According to r²SCAN molecular dynamics, the recoil ejection of Nb from the surface of clean Nb(100) surface (outermost niobium atom, bonded to 9 Nb neighbors in the surface, launched outward along the normal with 7.7 eV, 0.87 nm² surface cell at 0 K, one trajectory) has a normal translational energy E<sub>n</sub> of Nb at time 142.44 fs of 0.92 eV, a normal translational energy E<sub>n</sub> of Nb at time 178.44 fs of 0.68 eV and a normal translational energy E<sub>n</sub> of Nb at time 226.44 fs of 0.51 eV.